| formula | system | theory | remark | result |
|---|---|---|---|---|
| interstitial C near the interface of nitrided SiO2 on the polar faces of 4H-SiC | 0.6 Å into the amorphous SiO2 from interface 2, the C face, (000-1), of 4H-SiC against nitrided SiO2, bonded to 1 C + 1 O at charge +2, bonded to 1 C + 1 O + 1 Si at charge -2 | HSE06 | one site in one model; one charge is only metastable; includes a wider rearrangement of the stack; the defect moves or rebonds away from this site; this method missed its lab check | (-1/-2) charge transition level above the VBM of amorphous SiO<sub>2</sub> 6.53 eV; energy from the -1/-2 transition level up to the amorphous SiO<sub>2</sub> CBM 0.95 eV |
| near-interface V_O, SiO<sub>2</sub> on the polar faces of Al<sub>0.25</sub>Ga<sub>0.75</sub>N | 1.4 Å into amorphous SiO<sub>2</sub> from interface 1 (metal-polar Al<sub>0.25</sub>Ga<sub>0.75</sub>N(0001)/SiO<sub>2</sub>), site bonded to 1 Ga and 2 Si | HSE06 | one site in one model; a metastable level; includes a wider rearrangement of the stack; the carrier is trapped on other atoms nearby; not converged with the cell's size; this method missed its lab check | (+1/0) charge transition level above the VBM of amorphous SiO<sub>2</sub> 3.80 eV; energy from the +1/0 transition level up to the amorphous SiO<sub>2</sub> CBM 3.67 eV |
| O_i near the SiO<sub>2</sub>/Si<sub>0.5</sub>Ge<sub>0.5</sub>(001) interface, Si<sub>0.5</sub>Ge<sub>0.5</sub> coherently strained to Si | 1.7 Å into the Si<sub>0.5</sub>Ge<sub>0.5</sub> from interface 1, 2 Si neighbours at charge 0, 3 Si at charge -2 | HSE06 | one site in one model; one charge is only metastable; its depth differs with its charge; this method missed its lab check | (0/-2) charge transition level above the VBM of amorphous SiO<sub>2</sub> 6.41 eV; energy from the 0/-2 transition level up to the amorphous SiO<sub>2</sub> CBM 1.06 eV |